| Formula | Symmetry | Case | Theory | Remark | Result |
|---|---|---|---|---|---|
| tetragonal Mo2N (dimolybdenum nitride) | I4_1/amd, #141 | randomly distributed substitutional Cl on N sites, defect-to-lattice-site ratio 6.2:100, corresponding to 19% of the nitrogen positions | r2SCAN on PBEsol geometries | the perfect host distorts too; even the perfect host changes shape in PBEsol, so it may not keep this structure; a cell changed shape, which a film might not allow; not fully relaxed | estimated relative weight of Mo states in the Fermi-level PDOS 96 %; estimated relative weight of N states in the Fermi-level PDOS 4 %; estimated relative weight of Cl states in the Fermi-level PDOS 1 % |
| amorphous In-Ga-Zn oxide (In:Ga:Zn = 1:2:1) | - | Zn atom (bonded to 4 O; 3.98 Å from the defect) at an O vacancy (charge 0; the missing O was bonded to 3 In; nearest metals In at 1.8 Å, In at 2.0 Å, In at 2.6 Å, Ga at 3.4 Å and Ga at 4.0 Å) | HSE06 on r2SCAN geometries | such values missed their lab check; a learned potential made the glass; includes a lasting rearrangement of the glass | ⁶⁷Zn C_Q -25.7 MHz |
| β-Si3N4 | P63/m | P on Si's site next to a vacancy of N, charge +1, spin 1/2, on the N site with 3 Si at a mean 1.74 Å, about C1 symmetry, nucleus: Si with 3 N at 1.73 to 1.75 Å, 2.96 Å from the atom with the most spin | PBEsol on HSE06 geometries | this charge is never the stable one; the isotropic part lacks core polarization | Si-29 contact hyperfine constant -233 MHz; ²⁹Si anisotropic HFCC A_aniso (A∥ = A_iso + 2A_aniso) -17.3 MHz |
| P at the coincidence interface of Ir(111) with Ti-terminated TiN(111) | - | most stable site, one solute atom per 1.02 nm², matched at 16:13 surface cells, rotated by 13.9°, TiN strained by 0.8% and 0.8% | r²SCAN | an idealized interface, with no sites tried inside the TiN | solute-to-nearest-Ir distance for the P solute 2.35 Å; solute-to-nearest-Ti distance for the P solute 2.42 Å; q_Bader of the P solute -0.11 e; Voronoi atomic volume of segregated P 13.3 Å³ |
| planar-constrained hexagonal h-ZnO with 25% of the cations replaced by Li and 25% by Sc | - | fully relaxed, single Zn24Li12Sc12O48 SQS | r²SCAN | not checked against measurements | cell length a 3.496 Å; unit-cell dimension along the c axis 4.366 Å |
| the reaction BC* → B* + C* on Ni/Si-terminated NiSi(111) | - | - | rev-vdW-DF2 | this method missed its lab check | intrinsic activation energy of the surface step, from the adsorbed reactant 1.29 eV |
| alpha-quartz SiO2 | P3221 | Sn on Si's site next to interstitial Cu, charge +1 | r²SCAN | such values missed their lab check | ΔE_B(O 1s) w.r.t. perfect bulk (initial-state approx., 1 atom, 3.3 Å from defect center) 2.06 eV; initial-state O 1s BE shift vs. pristine bulk (one atom at 3.4 Å from the defect center, lower-valued of 2 distinct environments there) 0.98 eV; initial-state O 1s core-level shift (CLS, binding-energy scale) from pristine bulk for one atom in the shell 3.4 Å from the defect center, higher in value of the shell's 2 site classes 1.14 eV; ΔE_B(Si 2p) w.r.t. perfect bulk (initial-state approx., 1 atom, 3.5 Å from defect center) 0.63 eV; ΔE_B(O 1s) w.r.t. perfect bulk (initial-state approx., 1 atom, 3.6 Å from defect center) 1.10 eV; ΔE_B(Si 2p) w.r.t. perfect bulk (initial-state approx., 1 atom, 4.0 Å from defect center) 1.18 eV |
| non-crystalline SiBCN with 8 atom % H (represented by Si28B24N54C8H10) | - | reaction Si-N + HF → Si-F + H-N of one molecule with one Si-N bond, one site chosen for a low TS energy: bond length 1.86 Å, Si under attack bound to 3 N and 1 C, departing N bound to 3 Si at 107° and 119° from the bond | r2SCAN+rVV10 | the glass is a bond-switching model; this glass's gap and easiest reactions may be those of defects | ZPE correction to the energy of the unreacted molecule next to the bond (relative to the free gas and bare glass) 0.05 eV |
| amorphous In-Ga-Zn oxide (In:Ga:Zn = 3:1:2) | - | O atom (bonded to 2 In and 1 Ga; to 3 In without the defect; 2.73 Å from the defect) at an O vacancy holding one H (charge -1; as H on metal; the missing O was bonded to 3 In; nearest metals In at 1.5 Å, In at 2.2 Å, Ga at 2.5 Å, In at 2.7 Å and In at 3.5 Å) | r²SCAN | not checked against measurements; a learned potential made the glass; it may ionize in a larger cell; metals trap two of the electrons, and in HSE06 such forms are almost never as stable as charge +1; includes a lasting rearrangement of the glass; without the cell's charged background, about 0.2 eV higher per unit of positive charge; with the core hole its sign may differ | O 1s BE shift (initial state only) vs. mean O BE of the defect-free film -0.58 eV; change in the atom's initial-state O 1s binding energy on introducing the defect 0.13 eV |
| GaN (P63mc) with Te on 2.08% of the N sites (9.2×10²⁰ cm⁻³) | - | periodic array of neutral dopants, at the undoped r2SCAN lattice, no spin-orbit coupling | TASK on r2SCAN geometries | not checked against measurements | rigid-band Fermi level above the CBM of the pristine host at the same electron density 1.155 eV; rigid-band density of states at the Fermi level of the undoped host at the same electron concentration 1.6e+21 per eV per cm³ |
| an isolated pair of neutral Ga and Nb atoms | - | lowest electronic state found, relative to the separate atoms | scalar-relativistic PBE0 | not checked against measurements | E_int at R = 0.3 Å 8110.7 eV; E_int at R = 0.35 Å 5467.8 eV; E_int at R = 0.4 Å 3785.3 eV; E_int at R = 0.45 Å 2702.2 eV; E_int at R = 0.5 Å 1993.7 eV; E_int at R = 0.6 Å 1073.7 eV |
| removal of one neutral CO fragment from the free RhCl(CO)3⁻ ion to leave RhCl(CO)2⁻ | - | - | ωB97M-V//ωB97X-D3(BJ) | not checked against measurements | dissociation energy at 0 K 0.56 eV |
| an extra Cl atom in amorphous WN | - | mean over cells, no tunneling | r2SCAN + harmonic transition-state theory | not checked against measurements; a most stable site has a host atom moved to another place, and a lower one may have been missed; the glass itself settled at a site, which makes this unsure; leaves out a cell with no converged saddle; for H in metallic glasses such barriers are mostly above the measured ones; a learned potential made the glass; may be off by several orders of magnitude | log10 of the diffusion coefficient in m²/s at 25 °C -86.7; log10 of the diffusion coefficient in m²/s at 100 °C -70.6; log10 of the diffusion coefficient in m²/s at 400 °C -42.1 |
| the gas-phase dissociation AsH2(OMe) → AsH2 + OCH3 | - | - | ωB97M-V//ωB97X-D3(BJ) | not checked against measurements | bond dissociation energy (BDE) at 0 K 2.77 eV |
| PH3 adsorbed on bare hexagonal La2O3(0001) | - | coverage 0.83 per nm², intact | r2SCAN+rVV10 in VASP | not checked against measurements | binding energy to the surface (negative if bound) -0.39 eV |
| Ti_W+V_S defect complex in free-standing 2H-WS2 single layer | - | - | HSE | such values missed their lab check | transition level ε(0/-) measured from the VBM 0.87 eV; transition level ε(0/-) measured down from the CBM 1.50 eV; vacuum-aligned ε(0/-1) -5.25 eV; transition level ε(-/2-) measured from the VBM 1.95 eV; transition level ε(-/2-) measured down from the CBM 0.41 eV; vacuum-aligned ε(-1/-2) -4.16 eV |